DFT results

Formula; Symmetry; Functional; Result
Tl2FeSnF6; Pmmn; r2SCAN+U; "hull distance 62 meV atom⁻¹; crystal density 6.41 g cm⁻³; ΔHf (incl. SOC) -2.180 eV atom⁻¹"
double perovskite Sr2CrSbO6; I4/m; HSE06; "calculated direct band gap 3.54 eV; calculated band-gap energy (incl. SOC) 3.49 eV"